DFT results

Compound, Symmetry, Case, Theory, Result
Li2Mn3Fe2O10 (lithium manganese iron oxide), "Cm, #8", element: Li, r²SCAN+U, "avg. E_bind of Li in the lattice 4.43 eV per atom; V_avg for 100% Li extraction 4.43 V; volume expansion on Li insertion, relative to the empty host 7.4 %; energy of the fully Li-extracted structure relative to competing phases 113 meV atom⁻¹; average voltage for full Li extraction 4.43 V"
LiMnF4 (lithium manganese fluoride), "P21/c, #14", element: Li, r²SCAN+U, "avg. E_bind of Li in the lattice 5.79 eV per atom; V_avg for 100% Li extraction 5.79 V; volume expansion on Li insertion, relative to the empty host 11.9 %; energy of the fully Li-extracted structure relative to competing phases 43 meV atom⁻¹; average voltage for full Li extraction 5.79 V"
lithiated spinel LiCoO2, -, element: Li, r²SCAN+U, "avg. E_bind of Li in the lattice 4.42 eV per atom; V_avg for 100% Li extraction 4.42 V; volume expansion on Li insertion, relative to the empty host 3.3 %; energy of the fully Li-extracted structure relative to competing phases 227 meV atom⁻¹; maximum strain on full Li extraction 2.9 %"